First-principles data

Compound, Space group, Functional, Enthalpy of formation [eV per atom]
Sc4MgPdAu9, I4, r2SCAN meta-GGA, -0.80